Formula; Space group; Method; Result
As2PTeY4; P2/m, No. 10; r2SCAN+rVV10; "ε2 at 3 eV excluding the intraband (Drude) term 9.6; ε2 at 5 eV excluding the intraband (Drude) term 9.6"
CaCoGe2; Cmcm, No. 63; DFT-r2SCAN; "ε2 at 0.5 eV excluding the intraband (Drude) term 51; ε2 at 0.75 eV excluding the intraband (Drude) term 38; ε2 at 1 eV excluding the intraband (Drude) term 27; ε2 at 1.25 eV excluding the intraband (Drude) term 20; ε2 at 1.5 eV excluding the intraband (Drude) term 17; ε2 at 2 eV excluding the intraband (Drude) term 9.3"
InPd2Zr3; P4/mmm, No. 123; DFT-r2SCAN; "ε2 at 3 eV excluding the intraband (Drude) term 11; ε2 at 5 eV excluding the intraband (Drude) term 11"
Ca3Pt2As3; Cmcm; DFT-r2SCAN; "ε2 at 0.5 eV excluding the intraband (Drude) term 15; ε2 at 0.75 eV excluding the intraband (Drude) term 15; ε2 at 1 eV excluding the intraband (Drude) term 9.9; ε2 at 1.25 eV excluding the intraband (Drude) term 9.3; ε2 at 1.5 eV excluding the intraband (Drude) term 13; ε2 at 2 eV excluding the intraband (Drude) term 14"
AuBr3Tl; Cmc2_1, No. 36; r2SCAN+rVV10; "ε2 at 3 eV excluding the intraband (Drude) term 1.5; ε2 at 5 eV excluding the intraband (Drude) term 5.8"
AgCu5Pd4; P4/mmm, No. 123; DFT-r2SCAN; "ε2 at 3 eV excluding the intraband (Drude) term 9.3; ε2 at 5 eV excluding the intraband (Drude) term 5.4"
Bi2CaHf; R3m, No. 160; r2SCAN+rVV10; "ε2 at 0.5 eV excluding the intraband (Drude) term 10; ε2 at 0.75 eV excluding the intraband (Drude) term 11; ε2 at 1 eV excluding the intraband (Drude) term 24; ε2 at 1.25 eV excluding the intraband (Drude) term 21; ε2 at 1.5 eV excluding the intraband (Drude) term 16; ε2 at 2 eV excluding the intraband (Drude) term 9.0"
PdRh5Zn6; Cmmm, No. 65; DFT-r2SCAN; "ε2 at 3 eV excluding the intraband (Drude) term 11; ε2 at 5 eV excluding the intraband (Drude) term 4.7"